First-principles data

monoclinic SrCa2RhO6 in P21/c, monoclinic / r²SCAN / V/N 14 Å3/atom
cubic Rb2NaDyCl6 in Fm-3m, cubic / r²SCAN+rVV10 / V/N 29 Å3/atom
Ti4Mn3Ru in Pmmm / r²SCAN / V/N 14 Å3/atom
tetragonal Sr2ZrF8 in I-42m, tetragonal / r²SCAN / V/N 16 Å3/atom
tetragonal Ga5I4Br in I4, tetragonal / r²SCAN+rVV10 / V/N 33 Å3/atom
trigonal MgRhAg in P3m1, trigonal / r²SCAN / V/N 16 Å3/atom
V2Ru in I4/mmm / r²SCAN / V/N 13 Å3/atom
orthorhombic Ca6MgIn5 in Cmmm, orthorhombic / r²SCAN / V/N 29 Å3/atom
orthorhombic Mn5Rh in Cmmm, orthorhombic / r²SCAN / V/N 14 Å3/atom
Sc3Pd2PtIn3 in P-62m / r²SCAN / V/N 19 Å3/atom
InTa2F11 in Ibam / r²SCAN / V/N 18 Å3/atom
monoclinic Mg6PdAg5 in P2/m, monoclinic / r²SCAN / V/N 18 Å3/atom